Simulation summary

With HSEsol, we obtain for monoclinic InAl3AsSb3(010) surface (Cm) (6.5 Å film) a computed energy band gap of 0.64 eV.
With HSE, we obtain for rhombohedral Mo3N2(10-11) surface (R-3m) (7.3 Å film) a computed energy band gap of 0.00 eV.